{"compound": "BaBi2O4", "space_group": "C2/m", "method": "a symmetry test for polarity (on r2SCAN's structure)", "intrinsic coercive field [MV/cm]": 0}
{"compound": "SmAg4Cd", "space_group": "F-43m", "method": "DFT (r2SCAN)", "remark": "4f moments left out", "net magnetization [Bohr magnetons per atom]": 0.00}
{"compound": "CdZn4Te5", "space_group": "P3m1", "system": "Na on Zn's site", "method": "r2SCAN+rVV10, against HSE06's band edges", "remark": "with a trapped carrier that spread in a larger cell", "acceptor level above the VBM [eV]": 0.39, "depth of the defect's deepest level from the nearer band edge [eV]": 0.39}
{"compound": "In₂SiS₃", "space_group": "P1̄", "method": "optB86b-vdW", "net magnetization [Bohr magnetons per atom]": 0.00}
{"compound": "BaBiSb", "space_group": "P2₁/m", "system": "(1 0 2) surface", "method": "r2SCAN+rVV10", "surface formation energy [J m-2]": 0.58}
{"compound": "InAsTe₃", "space_group": "P2₁/m", "method": "r2SCANh", "theoretical VBM–CBM gap [eV]": 0.34}
{"compound": "MgHgCd₂S₄", "space_group": "I4̄2m", "method": "HSE06+D3", "theoretical VBM–CBM gap [eV]": 2.29}
{"compound": "orthorhombic divanadium pentoxide", "space_group": "Pmmn", "method": "DFT (r2SCAN)", "B0 [GPa]": 65, "measured": "bulk modulus = 50 GPa"}